First-principles data

Task: estimate the r2SCAN with semicore states result for an O atom (bonded to 1 In and 3 Zn at 1.99 to 2.10 Å) in amorphous In-Zn oxide (In:Zn = 1:1) (defect-free, quenched sample 7) (remark: such values missed their lab check; a learned potential made the glass; the sign means little, as η is near 1).
Answer: nuclear quadrupole coupling constant C_Q of ¹⁷O 2.78 MHz

Task: estimate the HSE06 on r2SCAN geometries result for an O atom (bonded to 3 In; 3.61 Å from the defect) at an O vacancy holding one H (charge -1; as H on metal; the missing O was bonded to 3 In and 1 Zn; nearest metals In at 2.0 Å, Zn at 2.2 Å, In at 2.3 Å, In at 2.3 Å and Ga at 3.0 Å) in a-In–Ga–Zn–O with cation ratio In:Ga:Zn = 3:1:1 (remark: such values missed their lab check; a learned potential made the glass; it may ionize in a larger cell; metals trap two of the electrons, and in HSE06 such forms are almost never as stable as charge +1; includes a lasting rearrangement of the glass).
Answer: nuclear quadrupole coupling constant C_Q of ¹⁷O 3.55 MHz

Q: What does LAK on r2SCAN geometries give for an O atom (bonded to 2 In and 2 Zn; 3.90 Å from the defect) at an O vacancy holding one H (charge -1; as H on metal; the missing O was bonded to 1 In and 2 Ga; nearest metals Ga at 1.6 Å, In at 1.7 Å, Ga at 2.1 Å, In at 3.5 Å and In at 3.6 Å) in a-In–Ga–Zn–O with cation ratio In:Ga:Zn = 4:1:1 (remark: such values missed their lab check; a learned potential made the glass; it may ionize in a larger cell; metals trap two of the electrons, and in HSE06 such forms are almost never as stable as charge +1; the sign means little, as η is near 1)?
A: The nuclear quadrupole coupling constant C_Q of ¹⁷O is -1.20 MHz.

Q: What does HSE06 on r2SCAN geometries give for an O atom (neighbours Ga at 1.82 Å (which has 4 O), In at 2.13 Å (5 O), In at 2.15 Å (6 O); 3.06 Å from the defect) at interstitial H (charge -1; as H on metal; nearest metals In at 1.9 Å, In at 2.0 Å, Ga at 2.7 Å, In at 3.1 Å and Zn at 3.2 Å) in amorphous In-Ga-Zn oxide (In:Ga:Zn = 2:3:1) (remark: such values missed their lab check; a learned potential made the glass; usually not the lowest form at this charge; includes a lasting rearrangement of the glass)?
A: The nuclear quadrupole coupling constant C_Q of ¹⁷O is 5.07 MHz and the ηQ is 0.41.

Task: estimate the HSE06 on r2SCAN geometries result for an O atom (bonded to 4 Zn; 3.42 Å from the defect) at interstitial H (charge +1; as a hydroxyl; nearest metals Zn at 2.3 Å, Zn at 2.3 Å, Zn at 2.4 Å, Zn at 2.6 Å and Zn at 2.9 Å) in a-GaZnO (Ga:Zn = 1:5) (remark: such values missed their lab check; a learned potential made the glass).
Answer: nuclear quadrupole coupling constant C_Q of ¹⁷O 1.93 MHz

Q: What does r²SCAN give for an O atom (bonded to 2 In and 1 Ga; 2.80 Å from the defect) at an O vacancy holding one H (charge -1; as H on metal; the missing O was bonded to 2 In and 2 Zn; nearest metals Zn at 1.9 Å, In at 2.1 Å, Zn at 2.7 Å, In at 3.0 Å and Ga at 3.2 Å) in a-In–Ga–Zn–O with cation ratio In:Ga:Zn = 1:1:2 (remark: such values missed their lab check; a learned potential made the glass; metals trap two of the electrons, and in HSE06 such forms are almost never as stable as charge +1)?
A: The nuclear quadrupole coupling constant C_Q of ¹⁷O is 4.14 MHz and the ηQ is 0.33.

Task: estimate the r²SCAN result for an O atom (bonded to 1 In, 1 Ga and 1 Zn; 3.87 Å from the defect) at interstitial H (charge -1; as a hydroxyl; nearest metals Zn at 2.5 Å, Zn at 2.6 Å, In at 2.8 Å, Ga at 2.9 Å and Zn at 3.1 Å) in a-InGaZnO4 (low density, 5.24 g/cc) (remark: such values missed their lab check; a learned potential made the glass; the structure isn't a minimum in HSE06; metals trap two of the electrons, and in HSE06 such forms are almost never as stable as charge +1).
Answer: nuclear quadrupole coupling constant C_Q of ¹⁷O 3.98 MHz and ηQ 0.25

Q: What does LAK on r2SCAN geometries give for an O atom (bonded to 2 In and 2 Zn; 2.90 Å from the defect) at an O vacancy holding one H (charge +1; as H on metal; the missing O was bonded to 3 In and 1 Zn; nearest metals Zn at 1.9 Å, In at 2.1 Å, In at 2.2 Å, In at 2.8 Å and Zn at 3.0 Å) in a-In–Ga–Zn–O with cation ratio In:Ga:Zn = 5:1:3 (remark: such values missed their lab check; a learned potential made the glass)?
A: The nuclear quadrupole coupling constant C_Q of ¹⁷O is 4.17 MHz.

Q: What does LAK on r2SCAN geometries give for an O atom (bonded to 3 In; 3.32 Å from the defect) at an O vacancy (charge +2; the missing O was bonded to 3 In; nearest metals In at 2.3 Å, In at 2.4 Å, In at 3.3 Å, In at 3.4 Å and In at 4.0 Å) in amorphous In2O3 (remark: such values missed their lab check; a learned potential made the glass; includes a lasting rearrangement of the glass)?
A: The nuclear quadrupole coupling constant C_Q of ¹⁷O is 4.92 MHz.

Q: What does HSE06 on r2SCAN geometries give for an O atom (bonded to 2 In and 1 Ga; 3.43 Å from the defect) at an O vacancy (charge 0; the missing O was bonded to 3 In; nearest metals In at 1.6 Å, In at 1.8 Å, In at 2.3 Å, Ga at 3.6 Å and In at 3.8 Å) in a-InGaO (In:Ga = 3:1) (remark: such values missed their lab check; a learned potential made the glass; the sign means little, as η is near 1)?
A: The nuclear quadrupole coupling constant C_Q of ¹⁷O is -4.10 MHz.

Q: What does LAK on r2SCAN geometries give for an O atom (bonded to 3 In and 1 Zn; 3.88 Å from the defect) at an O vacancy holding one H (charge +1; as H on metal; the missing O was bonded to 2 In and 1 Ga; nearest metals Ga at 1.8 Å, In at 2.2 Å, In at 2.3 Å, In at 3.6 Å and Ga at 3.7 Å) in a-In–Ga–Zn–O with cation ratio In:Ga:Zn = 3:2:1 (remark: such values missed their lab check; a learned potential made the glass)?
A: The nuclear quadrupole coupling constant C_Q of ¹⁷O is 3.48 MHz.

Q: What does r²SCAN give for an O atom (bonded to 2 Ga and 1 Zn; 2.42 Å from the defect) at an O vacancy holding two H (charge +2; as one H on metal and a hydroxyl; the missing O was bonded to 1 Ga and 3 Zn; nearest metals Ga at 1.7 Å, Zn at 2.1 Å, Zn at 2.3 Å, Zn at 2.9 Å and Ga at 3.4 Å) in a-GaZnO (Ga:Zn = 1:2) (remark: such values missed their lab check; a learned potential made the glass)?
A: The nuclear quadrupole coupling constant C_Q of ¹⁷O is 5.46 MHz and the ηQ is 0.46.

Q: What does HSE06 on r2SCAN geometries give for an O atom (neighbours Zn at 2.02 Å (which has 3 O), Zn at 2.05 Å (4 O), Zn at 2.08 Å (4 O), Zn at 2.11 Å (4 O), Zn at 2.17 Å (4 O); 2.75 Å from the defect) at an O vacancy (charge 0; the missing O was bonded to 4 Zn; nearest metals Zn at 1.7 Å, Zn at 1.8 Å, Zn at 1.9 Å, Zn at 2.1 Å and Zn at 3.2 Å) in a-InZnO (In:Zn = 1:5) (remark: such values missed their lab check; a learned potential made the glass; it may ionize in a larger cell)?
A: The nuclear quadrupole coupling constant C_Q of ¹⁷O is 2.21 MHz and the ηQ is 0.36.

Q: What does r²SCAN give for an O atom (bonded to 2 In, 1 Ga and 1 Zn; 3.63 Å from the defect) at interstitial H (charge -1; as a hydroxyl; nearest metals Zn at 2.4 Å, In at 2.5 Å, Zn at 2.6 Å, Zn at 3.0 Å and In at 3.0 Å) in a-In–Ga–Zn–O with cation ratio In:Ga:Zn = 2:1:2 (remark: such values missed their lab check; a learned potential made the glass; it may ionize in a larger cell; metals trap two of the electrons, and in HSE06 such forms are almost never as stable as charge +1; includes a lasting rearrangement of the glass)?
A: The nuclear quadrupole coupling constant C_Q of ¹⁷O is 2.57 MHz and the ηQ is 0.58.

Task: estimate the r²SCAN result for an O atom (bonded to 3 Ga; 3.18 Å from the defect) at interstitial H (charge -1; as a hydroxyl; nearest metals Ga at 2.4 Å, Ga at 2.5 Å, Ga at 2.8 Å, Ga at 3.0 Å and Ga at 3.2 Å) in a-GaZnO (Ga:Zn = 5:1) (remark: such values missed their lab check; a learned potential made the glass; metals trap two of the electrons; includes a lasting rearrangement of the glass).
Answer: nuclear quadrupole coupling constant C_Q of ¹⁷O 5.49 MHz and ηQ 0.44

Task: estimate the r²SCAN result for an O atom (bonded to 1 In and 3 Zn; 3.94 Å from the defect) at interstitial H (charge +1; as a hydroxyl; nearest metals Zn at 2.4 Å, Zn at 2.6 Å, In at 2.7 Å, In at 2.9 Å and In at 2.9 Å) in amorphous In-Zn oxide (In:Zn = 2:1) (remark: such values missed their lab check; a learned potential made the glass).
Answer: nuclear quadrupole coupling constant C_Q of ¹⁷O 1.29 MHz and ηQ 0.47

Task: estimate the LAK on r2SCAN geometries result for an O atom (bonded to 3 In and 1 Ga; 3.09 Å from the defect) at an O vacancy holding one H (charge +1; as H on metal; the missing O was bonded to 1 In and 2 Zn; nearest metals Zn at 1.9 Å, In at 1.9 Å, Zn at 1.9 Å, Ga at 3.5 Å and Ga at 3.7 Å) in a-In–Ga–Zn–O with cation ratio In:Ga:Zn = 1:2:1 (remark: such values missed their lab check; a learned potential made the glass; includes a lasting rearrangement of the glass).
Answer: nuclear quadrupole coupling constant C_Q of ¹⁷O 2.33 MHz

Task: estimate the LAK on r2SCAN geometries result for an O atom (bonded to 2 Ga and 1 Zn at 1.83 to 2.00 Å) in a-GaZnO (Ga:Zn = 1:1) (pristine, quenched model 5) (remark: such values missed their lab check; a learned potential made the glass).
Answer: nuclear quadrupole coupling constant C_Q of ¹⁷O 5.12 MHz

Q: What does LAK on r2SCAN geometries give for an O atom (bonded to 2 In and 2 Ga; 3.25 Å from the defect) at an O vacancy (charge 0; the missing O was bonded to 1 In and 2 Ga; nearest metals In at 1.7 Å, Ga at 1.8 Å, Ga at 2.8 Å, Ga at 3.1 Å and In at 3.3 Å) in a-InGaO (In:Ga = 1:2) (remark: such values missed their lab check; a learned potential made the glass; includes a lasting rearrangement of the glass)?
A: The nuclear quadrupole coupling constant C_Q of ¹⁷O is -2.75 MHz.

Task: estimate the r²SCAN result for an O atom (bonded to 1 In and 3 Zn; 2.74 Å from the defect) at interstitial H (charge -1; as H on metal; nearest metals Zn at 1.6 Å, In at 1.8 Å, Zn at 2.4 Å, Zn at 2.9 Å and Zn at 3.1 Å) in amorphous In-Zn oxide (In:Zn = 1:2) (remark: such values missed their lab check; a learned potential made the glass; usually not the lowest form at this charge).
Answer: nuclear quadrupole coupling constant C_Q of ¹⁷O -1.04 MHz and ηQ 0.66

Q: What does HSE06 on r2SCAN geometries give for an O atom (bonded to 3 In; 3.10 Å from the defect) at an O vacancy holding one H (charge +1; as H on metal; the missing O was bonded to 1 In and 2 Ga; nearest metals Ga at 1.9 Å, Ga at 2.5 Å, In at 2.6 Å, In at 2.9 Å and Ga at 3.6 Å) in a-InGaO (In:Ga = 2:1) (remark: such values missed their lab check; a learned potential made the glass)?
A: The nuclear quadrupole coupling constant C_Q of ¹⁷O is 5.87 MHz.

Task: estimate the LAK on r2SCAN geometries result for an O atom (bonded to 2 Ga and 1 Zn; 2.79 Å from the defect) at interstitial H (charge +1; as a hydroxyl; nearest metals Ga at 2.4 Å, Zn at 2.5 Å, Ga at 3.1 Å, Ga at 3.2 Å and Ga at 3.3 Å) in a-In–Ga–Zn–O with cation ratio In:Ga:Zn = 1:4:1 (remark: such values missed their lab check; a learned potential made the glass; includes a lasting rearrangement of the glass).
Answer: nuclear quadrupole coupling constant C_Q of ¹⁷O -5.07 MHz

Task: estimate the r2SCAN with semicore states result for an O atom (bonded to 1 In and 2 Ga at 1.98 to 2.08 Å) in a-InGaO (In:Ga = 1:5) (pristine, quenched model 7) (remark: such values missed their lab check; a learned potential made the glass).
Answer: nuclear quadrupole coupling constant C_Q of ¹⁷O -4.14 MHz

Task: estimate the r2SCAN with semicore states result for an O atom (bonded to 3 In and 1 Ga at 1.89 to 2.26 Å) in amorphous In-Ga-Zn oxide (In:Ga:Zn = 5:1:6) (defect-free, quenched sample 7) (remark: such values missed their lab check; a learned potential made the glass).
Answer: nuclear quadrupole coupling constant C_Q of ¹⁷O -1.81 MHz